Q: What does HSE06-D3(BJ)//r²SCAN+rVV10 give for the reaction Zn(CF3COO)* + F* + CF3COOH(g) → Zn(CF3COO)2* + HF(g) at a top Zn atom (originally bonded to 4 F and 1 O) on fluorinated wurtzite ZnO (10$\bar{1}$0) surface with an F coverage of 11.9 nm⁻² (1.34 nm² cell) (remark: not checked against measurements; the surface is metastable, as it has a lower form)?
A: The ligand uptake energy (negative = exothermic) is -0.82 eV.

Task: estimate the RPBE//r²SCAN+rVV10 result for the reaction Al* + F* + HCl(g) → AlCl* + HF(g) at a top Al atom (originally bonded to 5 F) on alpha-AlF$_{3}$(11$\bar{2}$0) (1.39 nm² cell) (remark: not checked against measurements).
Answer: ligand uptake energy (negative = exothermic) 0.37 eV

Task: estimate the ωB97M-V//r²SCAN+rVV10 result for the reaction Ca(hfac)* + F* + Hhfac(g) → Ca(hfac)2* + HF(g) at a top Ca atom (originally bonded to 7 F) on CaF$_{2}$(111) (1.52 nm² cell) (remark: not checked against measurements).
Answer: ligand uptake energy (negative = exothermic) -0.18 eV

Q: What does HSE06-D3(BJ)//r²SCAN+rVV10 give for the reaction HfBr3* + F* + SiBr4(g) → HfBr4* + SiFBr3(g) at a top Hf atom (originally bonded to 5 F and 1 O) on amorphous HfO2 with 6.7 F per nm² (1.19 nm² cell) (remark: not checked against measurements; a state may be metastable; one patch of a glass that a learned potential made; the surface is metastable, as it has a lower form)?
A: The ligand uptake energy (negative = exothermic) is -0.44 eV.

Task: estimate the HSE06-D3(BJ)//r²SCAN+rVV10 result for the reaction Al(CH3)2* + F* + CH4(g) → Al(CH3)3* + HF(g) at a top Al atom (originally bonded to 2 O and 2 F) on amorphous Al2O3 with 7.2 F per nm² (1.11 nm² cell) (remark: not checked against measurements; a state may be metastable; one patch of a glass that a learned potential made; the surface is metastable, as it has a lower form).
Answer: ligand uptake energy (negative = exothermic) 3.23 eV

Task: estimate the ωB97M-V//r²SCAN+rVV10 result for the reaction Y* + F* + Al(CH3)3(g) → Y(CH3)* + AlF(CH3)2(g) at a top Y atom (originally bonded to 8 F) on YF$_{3}$(010) (1.66 nm² cell) (remark: not checked against measurements).
Answer: ligand uptake energy (negative = exothermic) 0.80 eV

Task: estimate the HSE06-D3(BJ)//r²SCAN+rVV10 result for the reaction In(C2H5)* + F* + C2H6(g) → In(C2H5)2* + HF(g) at a top In atom (originally bonded to 3 O and 3 F) on surface-fluorinated bixbyite In$_{2}$O$_{3}$(111) (F coverage: 3.4 atoms/nm²) (1.78 nm² cell) (remark: not checked against measurements; a state may be metastable).
Answer: ligand uptake energy (negative = exothermic) 3.01 eV

Q: What does rev-vdW-DF2//r²SCAN+rVV10 give for the reaction InI2* + F* + SiI4(g) → InI3* + SiFI3(g) at a top In atom (originally bonded to 6 F) on InF$_{3}$(01$\bar{1}$2) (1.17 nm² cell) (remark: not checked against measurements; a state may be metastable)?
A: The ligand uptake energy (negative = exothermic) is -0.40 eV.